Computed values

The (100) surface of Ag2SnSTe2 [Cmc21] (d_slab = 19.9 Å) was studied in r2SCAN, where its calculated min. direct gap equals 0.456 eV.

Within HSE06, the (311) surface of RaF2 [Fm-3m] (9.5 Å film) is found to have a calculated min. direct gap of 6.264 eV.

CsLiPbSe2 [C2/m] was studied in LDA, where its calculated min. direct gap equals 1.544 eV.

A sheet of ZrSn3Se8 [P2/m] (1 layer) was studied in r2SCAN+D3(BJ), where its calculated min. direct gap equals 0.563 eV.

Within HSE06, the (11-20) surface of Ga4AlAs4Sb [R3m] (4.1 Å film) is found to have a calculated min. direct gap of 2.341 eV.

Within HSE06, the (010) surface of MgCd5Te6 [Cm] (20.6 Å film) is found to have a calculated min. direct gap of 2.053 eV.

The (010) surface of In3BAs2Sb2 [Cm] (d_slab = 4.2 Å) was studied in r2SCAN, where its calculated min. direct gap equals 1.718 eV.

An atomically thin sheet of molybdenum dichloride dioxide [Pmc21] (1L nanosheet) was studied in LAK, where its calculated min. direct gap equals 2.675 eV.

Within HSE06, the (010) surface of ordered Cd0.75Zn0.25S0.75Te0.25 [Cm] (d_slab = 10.3 Å) is found to have a calculated min. direct gap of 2.460 eV.

ordered CdS0.6Se0.2Te0.2 [Imm2] was studied in r2SCAN+D3(BJ)-ATM, where its calculated min. direct gap equals 0.933 eV.

Within r2SCAN, the (110) surface of Ga3PAs2 [C2221] (15.9 Å film) is found to have a calculated min. direct gap of 1.278 eV.

A sheet of InGa3Se3S [Pm] (2 layers) was studied in GW (G0W0@PBEsol), where its calculated min. direct gap equals 2.667 eV.